Formula; Symmetry; Theory; Remark; Result
SrIn2As2; P6_3/mmc, hexagonal; Boltzmann equation in r²SCAN+rVV10; without scattering by electrons; "lattice thermal conductivity anisotropy ratio κ_max/κ_min at room temperature (BTE, r2SCAN) 1.36; minimum over directions of the lattice thermal conductivity κl at room temperature from r2SCAN Boltzmann transport 4.38 W m-1 K-1; orientation-averaged phonon thermal conductivity at room temperature from r²SCAN Boltzmann transport calculations 5.43 W m-1 K-1"
Zn3Se2S; Cc; Boltzmann equation in r²SCAN; -; "lattice thermal conductivity anisotropy ratio κ_max/κ_min at room temperature (BTE, r2SCAN) 1.14; minimum over directions of the lattice thermal conductivity κl at room temperature from r2SCAN Boltzmann transport 13.69 W m-1 K-1; r2SCAN BTE mode-averaged phonon linewidth normalized by frequency at room temperature 1.22 %; orientation-averaged phonon thermal conductivity at room temperature from r²SCAN Boltzmann transport calculations 14.55 W m-1 K-1"
Li2FeSiO4; Pmn21; Boltzmann equation in r²SCAN; without scattering by spins; "lattice thermal conductivity anisotropy ratio κ_max/κ_min at room temperature (BTE, r2SCAN) 1.80; minimum over directions of the lattice thermal conductivity κl at room temperature from r2SCAN Boltzmann transport 7.39 W m-1 K-1; r²SCAN-calculated mean κph at room temperature 9.76 W m-1 K-1"
La2InO2; I4/mmm, tetragonal; Boltzmann equation in r²SCAN; without scattering by spins; "lattice thermal conductivity anisotropy ratio κ_max/κ_min at room temperature (BTE, r2SCAN) 3.65; minimum over directions of the lattice thermal conductivity κl at room temperature from r2SCAN Boltzmann transport 1.17 W m-1 K-1; r²SCAN-calculated mean κph at room temperature 3.25 W m-1 K-1"
In8As7P; F-43m; Boltzmann equation in r²SCAN+rVV10; -; "lattice thermal conductivity anisotropy ratio κ_max/κ_min at room temperature (BTE, r2SCAN) 1.00; minimum over directions of the lattice thermal conductivity κl at room temperature from r2SCAN Boltzmann transport 26.64 W m-1 K-1; r2SCAN BTE mode-averaged phonon linewidth normalized by frequency at room temperature 0.90 %; mean phonon thermal conductivity κph at room temperature calculated using r2SCAN with van der Waals corrections 26.64 W m-1 K-1"
Be4TeO7; F-43m; Boltzmann equation in r²SCAN; -; "lattice thermal conductivity anisotropy ratio κ_max/κ_min at room temperature (BTE, r2SCAN) 1.00; minimum over directions of the lattice thermal conductivity κl at room temperature from r2SCAN Boltzmann transport 68.00 W m-1 K-1; mean relative phonon linewidth at room temperature (r2SCAN) 0.3 %; orientation-averaged phonon thermal conductivity at room temperature from r²SCAN Boltzmann transport calculations 68.00 W m-1 K-1"
InGa7As8; F-43m, cubic; Boltzmann equation in r²SCAN; -; "lattice thermal conductivity anisotropy ratio κ_max/κ_min at room temperature (BTE, r2SCAN) 1.00; minimum over directions of the lattice thermal conductivity κl at room temperature from r2SCAN Boltzmann transport 24.94 W m-1 K-1; r2SCAN BTE mode-averaged phonon linewidth normalized by frequency at room temperature 0.54 %; orientation-averaged phonon thermal conductivity at room temperature from r²SCAN Boltzmann transport calculations 24.94 W m-1 K-1"
Ag2BeSiTe4; I-4, tetragonal; Boltzmann equation in r²SCAN; -; "lattice thermal conductivity anisotropy ratio κ_max/κ_min at room temperature (BTE, r2SCAN) 1.17; minimum over directions of the lattice thermal conductivity κl at room temperature from r2SCAN Boltzmann transport 1.42 W m-1 K-1; mean relative phonon linewidth at room temperature (r2SCAN) 2.8 %; orientation-averaged phonon thermal conductivity at room temperature from r²SCAN Boltzmann transport calculations 1.58 W m-1 K-1"
Nd2C2S; C2/c, monoclinic; Boltzmann equation in r²SCAN; "without scattering by electrons; metallic, and in good metals electrons carry most of the heat; the lattice part leaves out scattering by electrons, so may be too high"; "lattice thermal conductivity anisotropy ratio κ_max/κ_min at room temperature (BTE, r2SCAN) 1.37; minimum over directions of the lattice thermal conductivity κl at room temperature from r2SCAN Boltzmann transport 4.05 W m-1 K-1; r²SCAN-calculated mean κph at room temperature 4.86 W m-1 K-1"
In2SnSe; I-42d; Boltzmann equation in r²SCAN+rVV10; without scattering by electrons; "lattice thermal conductivity anisotropy ratio κ_max/κ_min at room temperature (BTE, r2SCAN) 1.10; minimum over directions of the lattice thermal conductivity κl at room temperature from r2SCAN Boltzmann transport 3.71 W m-1 K-1; orientation-averaged phonon thermal conductivity at room temperature from r²SCAN Boltzmann transport calculations 3.95 W m-1 K-1"
TiSn9O20; C2/m, monoclinic; Boltzmann equation in r²SCAN; -; "lattice thermal conductivity anisotropy ratio κ_max/κ_min at room temperature (BTE, r2SCAN) 1.40; minimum over directions of the lattice thermal conductivity κl at room temperature from r2SCAN Boltzmann transport 20.03 W m-1 K-1; r2SCAN BTE mode-averaged phonon linewidth normalized by frequency at room temperature 1.00 %; orientation-averaged phonon thermal conductivity at room temperature from r²SCAN Boltzmann transport calculations 23.84 W m-1 K-1"
Zn2TeS; R3m, rhombohedral; Boltzmann equation in r²SCAN+rVV10; -; "lattice thermal conductivity anisotropy ratio κ_max/κ_min at room temperature (BTE, r2SCAN) 1.13; minimum over directions of the lattice thermal conductivity κl at room temperature from r2SCAN Boltzmann transport 9.47 W m-1 K-1; mode-averaged phonon linewidth normalized by frequency at room temperature in r2SCAN with van der Waals corrections 2.2 %; orientation-averaged phonon thermal conductivity at room temperature from r²SCAN Boltzmann transport calculations 10.30 W m-1 K-1"
CdPo; F-43m, cubic; Boltzmann equation in r²SCAN; without scattering by electrons; "lattice thermal conductivity anisotropy ratio κ_max/κ_min at room temperature (BTE, r2SCAN) 1.00; minimum over directions of the lattice thermal conductivity κl at room temperature from r2SCAN Boltzmann transport 3.71 W m-1 K-1; r²SCAN-calculated mean κph at room temperature 3.71 W m-1 K-1"
Y3PtO; Cmcm, orthorhombic; Boltzmann equation in r²SCAN; "without scattering by electrons; metallic, and in good metals electrons carry most of the heat; the lattice part leaves out scattering by electrons, so may be too high"; "lattice thermal conductivity anisotropy ratio κ_max/κ_min at room temperature (BTE, r2SCAN) 1.77; minimum over directions of the lattice thermal conductivity κl at room temperature from r2SCAN Boltzmann transport 0.96 W m-1 K-1; r²SCAN-calculated mean κph at room temperature 1.4 W m-1 K-1"
Cu2InGaSe4; I-42m, tetragonal; Boltzmann equation in r²SCAN; -; "lattice thermal conductivity anisotropy ratio κ_max/κ_min at room temperature (BTE, r2SCAN) 1.13; minimum over directions of the lattice thermal conductivity κl at room temperature from r2SCAN Boltzmann transport 6.33 W m-1 K-1; mean relative phonon linewidth at room temperature (r2SCAN) 2.8 %; orientation-averaged phonon thermal conductivity at room temperature from r²SCAN Boltzmann transport calculations 6.88 W m-1 K-1"
Li2EuSiSe4; I-42m, tetragonal; Boltzmann equation in r²SCAN; without scattering by spins; "lattice thermal conductivity anisotropy ratio κ_max/κ_min at room temperature (BTE, r2SCAN) 1.18; minimum over directions of the lattice thermal conductivity κl at room temperature from r2SCAN Boltzmann transport 1.76 W m-1 K-1; orientation-averaged phonon thermal conductivity at room temperature from r²SCAN Boltzmann transport calculations 1.97 W m-1 K-1"